- the aqueous equilibrium [Mn(H2PO4)(H2O)5]⁺ ⇌ [Mn(HPO4)(H2O)5] + H⁺, ligand, in any protonation state: phosphate: LC-ωPBE-D3(BJ)/SMD//B3LYP-D4 with no outer waters and a literature proton hydration energy (remark: the same calculation in ωB97M-V/SMD missed its lab check; the method's mean absolute error on like measurements is 4.1 log units) pKa at 25 °C 7.0
- CH3C(CH)OH(ads) → CH3C(C)OH(ads) + H(ads) on the Ir(211) surface: non-spin-polarized r2SCAN+rVV10//rev-vdW-DF2 (remark: the same calculation in rev-vdW-DF2 missed its lab check; these minima needn't be the lowest) forward barrier from the local minimum just before the transition state 0.687 eV, reverse barrier from the local minimum just after the transition state 0.477 eV
- Al(C2H5)3Cl(a) → Al(C2H5)2Cl(a) + C2H5(a), θ-CuAl2(001), Al termination: harmonic transition-state theory on rev-vdW-DF2 (remark: this method missed its lab check on barriers) log10 of the forward rate constant in s⁻¹ (200 °C) 8.4, log10 of the forward rate constant in s⁻¹ (300 °C) 9.1, log10 of the forward rate constant in s⁻¹ (400 °C) 9.6, log10 of the backward rate constant in s⁻¹ (300 °C, per site at unit coverages) 4.2
- β-ZrF4 (100) surface, reaction Zr(OCH3)3* + F* + Si(CH3)3(OCH3)(g) → Zr(OCH3)4* + SiF(CH3)3(g) at a top Zr atom (originally bonded to 6 F), 1.54 nm² cell: RPBE//r2SCAN+rVV10 (remark: not checked against measurements; a state may be metastable) reaction energy of the ligand's uptake 0.22 eV